non-crystalline InGaZnO4, O atom (bonded to 2 In, 1 Ga and 1 Zn; 3.11 Å from the defect) at an O vacancy holding one H (charge +1; as H on metal; the missing O was bonded to 1 In, 1 Ga and 1 Zn; nearest metals Zn at 1.9 Å, Ga at 2.0 Å, In at 2.2 Å, Ga at 2.6 Å and Ga at 2.9 Å) by r2SCAN (remark: such values missed their lab check; a learned potential made the glass) => oxygen-17 quadrupolar coupling C_Q -1.65 MHz, asymmetry parameter η of the electric field gradient tensor 0.30